Simulation summary

Calculations on the reactant complex of the gas-phase insertion ScCp2Cl + SiCl2 → Sc(SiCl3)Cp2 (singlet) with r2SCAN-D4//ωB97X-D3(BJ) (remark: not checked against measurements) yield a ΔH_298 with respect to the isolated reactants of -116.0 kJ mol⁻¹.

Calculations on one impact of a neutral 50 eV Ne atom on bare Si(100), with buckled dimers (p(2×2)) (incident along the normal, aimed at a point 0.1 Å from the highest Si atom, on a line that passes 0.10 Å from Si at the top and 1.82 Å from Si 1.4 Å below the top, slab at 0 K, at the moment of the greatest force on the projectile) with RPBE on r2SCAN geometries (remark: not checked against measurements; the pseudopotentials make the closest collision's repulsion too low; one trajectory, not a mean) yield an E_pot relative to the resting slab plus the isolated projectile of 28.89 eV.

Calculations on aluminum and molybdenum co-doped ZrO₂, antipolar orthorhombic phase (Pbca), at 12.5% and 6.25% of cation sites, respectively (stress-free, one quasi-random Zr26Al4Mo2O64 cell) with LDA (remark: not checked against measurements) yield a shortest pseudocubic lattice parameter of 4.938 Å, an intermediate pseudocubic lattice constant of 4.985 Å and a pseudocubic long-axis length of 5.154 Å.

With r2SCAN on HSE06 geometries, we obtain for Ca on Al's site next to Zn on Al's site in wurtzite AlN (space group P63mc) (charge -1, spin 1/2, about Cs symmetry, nucleus: Al with 4 N at 1.88 to 1.90 Å, 3.21 Å from the atom with the most spin) (remark: the isotropic part lacks core polarization) a ²⁷Al isotropic hyperfine coupling constant of 0.80 MHz and a ²⁷Al anisotropic hyperfine constant b (A∥ = a + 2b) of 0.61 MHz.